First-principles data

At the DFT-HSE06 level, a neutral missing gallium atom (VGa) in GaTi3 in Pm-3n (32-atom host supercell, Ga-rich regime) (remark: doubtful: it includes the strain energy of another functional's geometry) shows a formation energy of 4.14 eV.
At the DFT-PBEsol level, In2Cu2AgNi in P3m1 shows a DOS within ~0.4 eV of EF of 0.348 states/eV per atom.
According to DFT-r2SCAN, Lu substituting for Y in YPt2Ni3 in P6/mmm (1 in 6) has a DOS within ~0.4 eV of EF of 0.787 states/eV per atom.
According to DFT-HSE06, PdMnYSi2 in I-4m2 (remark: doubtful: it includes the strain energy of another functional's geometry) has an E_f of -0.49 eV atom⁻¹.
According to DFT-r2SCAN, neutral carbon on the nitrogen site (CN) (site 3 of 3) in Ti5HfC3N3 in P4mm (relative to the pure elements, supercell of 48 atoms) has a formation energy of 1.57 eV.
According to DFT-PBEsol, a (11-20) slab of Cu2Ni2Ru in R-3m (thickness t = 6.4 Å) has an electron work function of 4.65 eV.
According to SOGGA, Bi2SrBa3S in Immm has a CBM effective mass of 0.20 mₑ.
At the DFT-r2SCAN level, V2CS in R-3m shows a min. optical phonon freq. at Γ (imag. as negative) of 195.1 1/cm.
According to WC, a (100) slab of Hg2Cd2MgSe5 in I-4m2 (thickness t = 6.5 Å) has an E_surf of 0.37 J/m2.
At the DFT (LDA) level, neutral nitrogen on the phosphorus site (NP) (site 2 of 2) in B6N3P2As in P3m1 (relative to the pure elements, supercell of 48 atoms) (remark: doubtful: it includes the strain energy of another functional's geometry) shows a formation energy of -1.26 eV.
At the DFT-HSE06 level, a (110) slab of GaCuPdIr in F-43m (thickness t = 8.4 Å) shows an electron work function of 4.98 eV.
According to DFT (LDA), platinum-site cobalt (CoPt) in NiPtBa6 in P-31c (sublattice concentration 1/4) (remark: doubtful: it includes the strain energy of another functional's geometry) has a ΔE_sub of 3.07 eV.